DFT results

[r²SCAN+SOC] CuAu-type NbIr, substitutional lutetium on the niobium site, 1 out of 16: DOS within ~0.4 eV of EF = 0.811 states/eV per atom
[DFT-PBEsol] TiVWSi₆ in No. 3, neutral missing titanium atom, periodic cell with 36 atoms: DOS within ~0.4 eV of EF = 0.345 states/eV per atom
[B1WC] ordered In₀.₈₇₅Ga₀.₁₂₅Se in No. 156, neutral missing selenium atom (site 8 of 8), periodic cell with 48 atoms: computed largest energy gap near the Fermi level = 1.147 eV, computed ε(lowest unoccupied) − ε(highest occupied) = 1.147 eV
[DFT (r2SCAN)] Sc3Zn4Si2 in P31m, Ge substituting for Si, 1 in 6: DOS within ~0.4 eV of EF = 0.350 states/eV per atom